Computed values

| compound | symmetry | system | method | remark | result |
|---|---|---|---|---|---|
| an O vacancy with added H near the interface of monoclinic HfO2(001) on amorphous SiO2 | - | 0.8 Å into the monoclinic HfO2 from interface 2 | r2SCAN | one site in one model; the defect moves or rebonds away from this site; not checked against measurements | binding energy of H relative to a free H atom (positive if bound), charge state +1 before and after binding 3.76 eV; binding energy (positive if bound) relative to a free H atom (Fermi level at mid-gap of monoclinic HfO2) 2.33 eV |
| monoclinic hafnium oxide | - | Cuᵢ–N_O, charge +1, spin 1/2, on the O site with 3 Hf at a mean 2.08 Å, about C1 symmetry, nucleus: Hf with 7 O at 2.04 to 2.23 Å and 1 Cu at 2.54 Å, 2.54 Å from the atom with the most spin | DD-PBE0 on HSE06 geometries | - | integrated spin magnetization in the atom's Voronoi volume -0.005 electrons |
| sapphire (alumina) | - | Se_O center, charge +1, spin 1/2, about C2 symmetry, nucleus: O with 4 Al at 1.89 to 2.05 Å, 2.72 Å from the atom with the most spin, mean of 2 alike | HSE06 | this charge is never the stable one | isotropic hyperfine parameter a for ¹⁷O -33.6 MHz; ¹⁷O dipolar hyperfine coupling T (A∥ = a_iso + 2T) -13.1 MHz; ¹⁷O nuclear quadrupole coupling e²Qq/h 2.06 MHz; nuclear quadrupole coupling asymmetry η 0.68; integrated spin magnetization in the atom's Voronoi volume 0.082 electrons; integrated s spin density inside the atomic PAW sphere 0.004 electrons |
| anatase (titanium dioxide) | - | F_O–Al_Ti, charge +1, spin 1/2, about C1 symmetry, nucleus: Ti with 6 O at 1.88 to 2.28 Å, 2.28 Å from the atom with the most spin | HSE06 | a lower, rearranged state exists | ⁴⁷Ti hyperfine matrix eigenvalue with the smallest absolute value 1.70 MHz; intermediate-magnitude principal value of the ⁴⁷Ti hyperfine tensor 1.78 MHz; principal titanium-47 hyperfine parameter of greatest magnitude 1.85 MHz; core correction A1c to the isotropic ⁴⁷Ti HFCC -0.51 MHz |
| MgO | Fm-3m | Sc on Mg's site next to interstitial H, charge 0, C3v symmetry, local vibrational mode: the highest of 2 | r2SCAN | - | vibrational frequency in the harmonic approximation 1956 cm^-1; wavenumber ν̃ in the harmonic approximation for ²H on the defect's H site 1399 cm^-1 |
| initially clean Cu(110) surface with N at a coverage of 1.4 × 10¹⁴ cm⁻² | - | recoil ejection of N from the surface, individual trajectory of nitrogen recoiling perpendicularly outward from the very top of the slab, initial kinetic energy 4.789 eV, 5 N–Cu bonds to the surface, 0 K, 0.72 nm² cell | r2SCAN molecular dynamics | - | out-of-plane kinetic energy of the nitrogen atom at 6.83 fs 3.93 eV; out-of-plane kinetic energy of the nitrogen atom at 14.98 fs 2.21 eV; out-of-plane kinetic energy of the nitrogen atom at 26.64 fs 0.98 eV; out-of-plane kinetic energy of the nitrogen atom at 40.11 fs 0.55 eV; out-of-plane kinetic energy of the nitrogen atom at 62.56 fs 0.32 eV |
| an O vacancy with added Cl near the interface of amorphous Al2O3 on amorphous SiO2 | - | 0.6 Å into the amorphous Al2O3 from interface 1 | HSE06 | one site in one model; not checked against measurements | passivation energy with respect to molecular Cl₂ for EF at midgap of amorphous Al₂O₃ (exothermic < 0) -2.15 eV; energy change on passivation from HCl, evolving 1/2 H₂, with the Fermi level at midgap of amorphous Al₂O₃ (exothermic < 0) -1.17 eV |
| a-InGaO (In:Ga = 3:1) | - | 12 O atoms (those within 4 Å of the defect) at an O vacancy (charge 0; the missing O was bonded to 3 In and 1 Ga; nearest metals In at 1.5 Å, In at 2.4 Å, Ga at 2.5 Å, In at 2.6 Å and In at 2.8 Å) | r2SCAN | not checked against measurements; a learned potential made the glass; it may ionize in a larger cell; includes a lasting rearrangement of the glass | initial-state ⟨EB(defect) − EB(no defect)⟩ for the O 1s level of the same atoms 0.02 eV |
| initial complex formed between ZrCl₄ and PH₃ in the gas phase before protolytic cleavage to Zr(PH₂)Cl₃ and HCl | - | spin-zero state | ωB97X-D3(BJ) | - | d(H–Cl) for the bond formed by the reaction 3.63 Å; Mayer bond order for the hydrogen–chlorine bond established in the course of the reaction 0.00 |
| Ni_Ti substitutional defect at the coherent heterointerface of C54 TiSi₂(001) and α-quartz SiO₂(0001) (O-terminated) | - | solute on the Ti sublattice 1.3 Å from the interface plane, one solute atom per 0.59 nm² of interface, 1:1 surface-cell coincidence, in-plane rotation of 0.1°, in-plane strains of -2.9% and -3.4% in SiO₂, a the shortest and c the longest lattice vector | r2SCAN | not checked against measurements; an idealized interface, with no sites tried inside the SiO2 | segregation energy relative to a substitutional site in bulk TiSi₂ (negative = favorable segregation) -1.38 eV |
| amorphous In-Ga oxide (In:Ga = 1:5) | - | O atom (bonded to 4 Ga at 1.84 to 2.21 Å), defect-free, quenched sample 8 | r2SCAN with semicore states | such values missed their lab check; a learned potential made the glass | ¹⁷O NMR quadrupolar coupling parameter C_Q -2.14 MHz |
| a-InZnO (In:Zn = 1:2) | - | O atom (bonded to 1 In and 3 Zn; 3.40 Å from the defect) at interstitial H (charge -1; as a hydroxyl; nearest metals Zn at 2.2 Å, Zn at 2.5 Å, Zn at 2.6 Å, In at 2.8 Å and In at 2.9 Å) | HSE06 on r2SCAN geometries | such values missed their lab check; a learned potential made the glass; it may ionize in a larger cell; metals trap two of the electrons, and in HSE06 such forms are almost never as stable as charge +1 | ¹⁷O NMR quadrupolar coupling parameter C_Q 1.95 MHz |
| amorphous In-Ga oxide (In:Ga = 2:1) | - | Ga atom (neighbours O at 1.81, 1.82 and 1.85 Å; H at 1.65 Å; nearest metal In at 3.21 Å; 1.65 Å from the defect) at an O vacancy holding one H (charge +1; as H on metal; the missing O was bonded to 2 In and 1 Ga; nearest metals Ga at 1.9 Å, In at 2.1 Å, In at 2.7 Å, In at 3.3 Å and In at 3.5 Å) | LAK on r2SCAN geometries | such values missed their lab check; a learned potential made the glass | C_Q (e²qQ/h) of ⁷¹Ga 9.3 MHz; asymmetry parameter of the nuclear quadrupole interaction 0.47 |
| clean W(110) single-crystal surface | - | ordered monolayer of the thiol C18H38S (R-SH → RS* + ½ H2, R = octadecyl), packing density 3.54 molecules/nm², 1 per supercell | rev-vdW-DF2 | this kind of calculation missed its lab check; such changes were mostly too negative | work function shift ΔΦ on coating -2.11 eV |
| gaseous YEt2(OH) | - | name: diethyl(hydroxo)yttrium | CCSD(T)//ωB97X-D3(BJ) | not checked against measurements | vertical ionization potential 7.83 eV; adiabatic ionisation potential (AIP) for forming the rearranged cation 7.08 eV; AEA with rearrangement upon electron attachment 0.53 eV; anion VDE (rearranged anion structure) 0.84 eV |
| CH₃NH adsorbed on the Al/Ru-terminated RuAl(110) surface | - | - | r2SCAN+rVV10//rev-vdW-DF2 | the same calculation in rev-vdW-DF2 missed its lab check; the slab's lower magnetic state isn't used | formation energy w.r.t. CH₄(g) + NH₃(g) + H₂(g) 0.28 eV |
| a-GaZnO (Ga:Zn = 1:1) | - | O atom (bonded to 3 Ga at 1.83 to 1.93 Å), melt-quench model no. 7, without defects | r2SCAN with semicore states | such values missed their lab check; a learned potential made the glass | ¹⁷O NMR quadrupolar coupling parameter C_Q 5.75 MHz |
| Al | Fm-3m | solute Ag on the (111) surface, unreconstructed, with the B step (close-packed, with a triangular microfacet), on the vicinal (332) surface with terraces 13.1 Å wide, one Ag per 8.5 Å of step, with Ag attached to the step as an adatom | PBEsol | - | vertical distance above the unrelaxed step edge -0.26 Å; signed horizontal distance from the ideal, unrelaxed step edge (downhill positive) 2.11 Å; shortest silver-aluminum distance 2.57 Å |
| TiN/o-ZrO₂/TiN stack in short circuit ((001)-oriented Pca2_1 film, Ti-terminated (111) electrodes) | - | 8 cation planes thick, rock-salt TiN strained to fit the film, abrupt single-domain model, polarization counted from cubic fluorite, with 1/2 O added for each outermost cation at its top interface, polarized toward the top interface, at the interface that the polarization points away from | r2SCAN+rVV10 | not checked against measurements | distance between the film's outermost cation plane and the first electrode plane 2.78 Å; rumpling of the electrode's first atomic plane 0.17 Å; Q_Bader/A of the electrode's nearer half 5.98 e/nm²; average net Bader charge of the outermost O in the film -1.41 e; maximum protrusion of film oxygen beyond the film's outermost cations 1.64 Å |
| step Ir(1,5-COD)(Cp)* ⟶ Ir(cyclo[CCHCHCHCH])(1,5-COD)* + H* on the (111) surface of Ir | - | cod: 1,5-cyclooctadiene | harmonic transition-state theory on r2SCAN+rVV10//rev-vdW-DF2 | the same calculation in rev-vdW-DF2 missed its lab check on barriers; an adsorbate's ring lies on the surface, and has nearly left its metal; the barrier may be too low, as DFT didn't follow the whole path | log10 of the site-normalized backward rate constant in s⁻¹ at unit coverages, 300 °C -14.2 |
| amorphous SiBCN containing 8 atomic percent hydrogen (modeled as Si₂₈B₂₄N₅₄C₈H₁₀) | - | reaction Si-N + HBr → Si-Br + H-N of one molecule with one Si-N bond, 3 typical bonds, averaged | r2SCAN on r2SCAN+rVV10 geometries | the same calculation in r2SCAN+rVV10 missed its lab check on reaction energies; the glass is a bond-switching model; this glass's gap and easiest reactions may be those of defects; many such bonds gave no path; at some sites the attacked bond doesn't fully break | ΔE_rxn (vs. free molecule + empty glass, negative = favourable) 4.07 eV |
| transition state in the aqueous cleavage of the Ge-H bond of GeH3-H by acid hydrolysis with H3O⁺ | - | 3 further explicit waters, etchant at 1 mol/L, direct path with no adduct; at this point: Ge-O forms, Ge-H breaks and 2 H transfers | ωB97M-V/SMD//B3LYP-D4 | - | Wiberg bond index of the Ge–H bond to the leaving group 0.40; central Ge atomic charge (IAO) 0.64 e; charge of the departing H atom in the intrinsic atomic orbital basis -0.15 e; Wiberg index of the developing Ge···O bond 0.26 |
| amorphous In-Ga-Zn oxide (In:Ga:Zn = 3:1:1) | - | O atom (neighbours In at 2.08 Å (which has 5 O), In at 2.20 Å (6 O), In at 2.22 Å (5 O), In at 2.34 Å (5 O); 2.47 Å from the defect) at an O vacancy (charge +2; the missing O was bonded to 3 In and 1 Zn; nearest metals In at 2.2 Å, In at 2.4 Å, Zn at 2.7 Å, In at 2.7 Å and Zn at 2.9 Å) | r2SCAN | such values missed their lab check; a learned potential made the glass | ¹⁷O NMR quadrupolar coupling parameter C_Q -2.36 MHz; asymmetry parameter of the nuclear quadrupole interaction 0.26 |
| niobium trialuminide (NbAl₃) | I4/mmm, no. 139 | D0₂₂ lattice under equibiaxial tension in (100), out-of-plane stress relaxed | PBEsol | - | mean in-plane true stress σ∥ (biaxial ε = 0.8%) 2.13 GPa; mean in-plane true stress σ∥ (biaxial ε = 2%) 5.05 GPa; mean in-plane true stress σ∥ (biaxial ε = 4%) 9.19 GPa; mean in-plane true stress σ∥ (biaxial ε = 6%) 12.4 GPa; mean in-plane true stress σ∥ (biaxial ε = 8%) 14.8 GPa |
| [RhCl(CO)₂]2 + O₂ + H₂ thermal ALD of Rh on an Rh(111) substrate, reactants dosed in the order listed | - | doses: 10 Pa for 2 s then 100 Pa for 10 s then 100 Pa for 10 s, with 5 s purges | a mean-field microkinetic model on optB88-vdW//rev-vdW-DF2 (worse than guessing on published processes) | this model missed its lab check; the model has no sink for the precursor's carbon, so any that stays limits growth; unlimited, CVD-like growth from an endless supply of gas | net growth per cycle (GPC) of Rh at 400 °C 170 atoms/nm² |
| formation of [Au(C₂H₃N₃)₂(H₂O)₂]³⁺ from [Au(C₂H₃N₃)(H₂O)₃]³⁺ and C₂H₃N₃ in water with loss of H₂O | - | ligand, in any protonation state: 1,2,4-triazole | PBE0-D3(BJ)/SMD//B3LYP-D4 with 12 explicit outer waters | the same calculation in ωB97M-V/SMD missed its lab check; the method's mean absolute error on like measurements is 3.3 log units | base-10 logarithm of the binding constant K at 25 °C 8.8 |
| unpassivated clean GaSb(110) surface | - | reaction Al(CH3)3(g) → Al(CH3)2* + CH3* (dissociative adsorption; Al(CH3)2 goes to the Sb atom and CH3 to the Ga atom) at two bonded surface atoms (bare Ga and bare Sb), slab model with a 1.58 nm² lateral cell | rev-vdW-DF2//r2SCAN+rVV10 | not checked against measurements | binding energy before reaction (negative if bound) -0.58 eV; reaction energy ΔE, separated reactants → product -0.83 eV |
| polar o-ZrO₂ with 12.5% of the cations replaced by Ti | - | (001) layer under equibiaxial strain of -2%, one Zr₂₈Ti₄O₆₄ special quasi-random cell, domain-wall-free switching with interchange of spacer and polar sublayers | PBEsol | not checked against measurements | ferroelectric switching barrier 46.7 meV per formula unit; energy of the switched state referenced to the as-built state, dopants staying on the same sites 0.4 meV per formula unit; spontaneous polarisation along c, taken as half the switched charge 63.0 μC cm⁻² |
| near-interfacial C DB (three back bonds to Si) with added F in a stack of SiO₂ on (11-20)-face 4H-SiC | - | depth 0.9 Å in 4H-SiC, interface 2 | r2SCAN | one site in one model; the site was built around H, so may be tight; a lower structure may be missing; the passivant doesn't stay bonded at the defect; the defect moves or rebonds away from this site; its depth differs with its charge; not checked against measurements | energy gained by moving F from an interstitial site 5.7 Å into 4H-SiC to the bound site, EF at the gap centre of 4H-SiC 3.32 eV |
| short-circuited W(110)/Hf₀.₅Zr₀.₅O₂(001)/W(110) capacitor with a polar Pca2_1 film | - | 8 cation monolayers of ordered alloy, misfit taken up by straining the bcc W, abrupt interfaces, no domain walls, 1/2 ML of F added at the top interface (ML = one per outermost cation), downward polarization referred to cubic fluorite | r2SCAN+rVV10 | not checked against measurements | Ez in the film (+z along the out-of-plane polarization) 3.6 MV/cm |
| antipolar Pbca-ZrO₂ with 12.5% of the host cations replaced by aluminum and 6.25% by molybdenum | - | zero pressure, one Zr₂₆Al₄Mo₂O₆₄ SQS | r2SCAN | not checked against measurements | short lattice constant of the pseudocubic cell 5.006 Å; intermediate axis length of the pseudocubic unit cell 5.054 Å; longest pseudocubic lattice constant 5.217 Å |
| electron-attachment-induced NCO loss from gas-phase TiCl₃(NCO) giving TiCl₃⁻ | - | - | CCSD(T)//ωB97X-D3(BJ) | not checked against measurements; some of this molecule's thresholds have a large triples correction | thermodynamic threshold energy at 0 K 2.24 eV |